Calculated properties

- (010) CaPtGa2 surface (Cmcm, No. 63), 5.0-Å-thick slab: GGA-PBEsol vacuum work function 2.98 eV
- Fe6PdNi5 (Cmmm), (010) surface, 5.3 Å film: HSE12s vacuum work function 4.25 eV
- (010) Pd3Sb2 surface (Ibam, No. 72), 10.9-Å-thick slab: HSE vacuum work function 4.59 eV
- MnGeSe4 (P2/m), sheet, 1 layer: r²SCAN+rVV10 (remark: doubtful) vacuum work function 5.72 eV
- (101) Ti5GaSb2 surface (I4/mcm, No. 140), 9.2-Å-thick slab: HSE vacuum work function 3.79 eV
- VCu2, (101)-oriented film, film thickness ~10 Å, {331}-oriented with respect to the parent cubic axes: r²SCAN vacuum work function 4.51 eV
- BaPdAs (P-6m2), (11-20) surface, 4.3 Å film: TM vacuum work function 3.42 eV
- (100) V3Mo4 surface (I4/mmm, No. 139), 4.6-Å-thick slab: BEEF-vdW vacuum work function 4.14 eV